| crystal | case | method | remark | result |
|---|---|---|---|---|
| dimerized Si0.5Ge0.5(100)-(2×1) with all dimer atoms singly capped by fluorine | etch step F2(g) → F (on a further Si and a further Ge) + F (on a further Si), with the surface's Si-Ge parted (the first reaction of F2 near the Si-Ge dimer bond of (*GeF)(*Si)2SiF), near the site: one Ge that starts bonded to F at 1.75, Si at 2.40, Si at 2.47 and Ge at 2.44 Å, 1.22 nm² cell | r2SCAN+rVV10 | one random arrangement of the alloy; so low a frequency is only rough | transition-state imaginary frequency ν‡ (lower limit) 160 cm^-1 |
| amorphous SiO2 with 4.1 F per nm² | etch step (*O)SiF3 + *Si-F → *O-*Si + SiF4(g), where the two that stay were already bonded before the step (SiF4 leaving, with a neighbour's F; once the site has reacted with 1 HF), at the Si that starts bonded to F at 1.56, F at 1.57, F at 1.57 and O at 1.61 Å, whose 1.61 Å bond breaks, 1.45 nm² cell | r2SCAN+rVV10 | one patch of a glass that a learned potential made; one site of one small amorphous model; the saddle covers only part of the step; the saddle may be that of another motion; the surface is metastable, as it has a lower form; so low a frequency is only rough | transition-state imaginary frequency ν‡ (lower limit) 57 cm^-1 |
| bare β-Si3N4(0001) | reaction Ti(NMe2)4 → Ti(NMe2)3* + NMe2* (dissociative adsorption), 1.50 nm² cell | r2SCAN+rVV10 | so low a frequency is only rough | transition-state ν_imag (lower bound) 70 cm^-1 |
| bare In0.5Ga0.5As(110) slab | etch step *GaCl2 + HCl(g) → *GaCl2-Cl + H (on 1 As), where Cl is shared with Ga (HCl splitting its H-Cl bond; once the site has reacted with 2 HCl), periodic slab with a lateral area of 1.46 nm² | r2SCAN+rVV10 | the alloy is an ordered stand-in; the molecule first splits at other atoms; the reference surface relaxed to a lower form; the saddle covers only a later part of the step; the site starts with other ligands than the equation's; so low a frequency is only rough | transition-state imaginary frequency ν‡ (lower limit) 77 cm^-1 |
| W(110) clean surface | reaction Cl* + AlMe2* → AlMe2Cl (ligand's removal by a reducing agent's fragment; following AlMe2Cl → AlMe2* + Cl*; the grafted Al is bonded to four W of the surface), 1.13 nm² slab cell | r2SCAN+rVV10 | the starting surface has a lower form | lower bound on the magnitude of the imaginary frequency at the transition state 37 cm^-1 |
| monoclinic ZrO2 (001) surface without adsorbates | etch step *ZrF3 + HF(g) → *ZrF3-F + H (on 1 F) (HF splitting its H-F bond; once the site has reacted with 3 HF), periodic slab with a lateral area of 1.07 nm² | r2SCAN+rVV10 | the surface is metastable, as it has a lower form; so low a frequency is only rough | transition-state imaginary frequency ν‡ (lower limit) 99 cm^-1 |
| bare rutile GeO2(110) | etch step CHF3(g) → CHF2 (on 1 O) + F (on 1 Ge) (CHF3 breaking its C-F bond), 1.07 nm² cell | r2SCAN+rVV10 | sensitive to the slab's thickness; so low a frequency is only rough | transition-state imaginary frequency ν‡ (lower limit) 111 cm^-1 |
| Si(100)-(2×1), with one H on each dimer atom | reaction Si-H* + Al(acac)3 → Si-Al(acac)2* + Hacac (ligand exchange on a hydrogen-ended surface), 1.18 nm² cell | r2SCAN+rVV10 | crowded by its periodic images; so low a frequency is only rough | transition-state ν_imag (lower bound) 69 cm^-1 |
| Ge(100)-(2×1), with one I on each dimer atom | etch step (*Ge)2(*GeI)GeI + H2O(g) → (*Ge)2(*GeI)Ge(OH) + HI(g) (H2O replacing I), 1.28 nm² cell | r2SCAN+rVV10 | so low a frequency is only rough | transition-state imaginary frequency ν‡ (lower limit) 59 cm^-1 |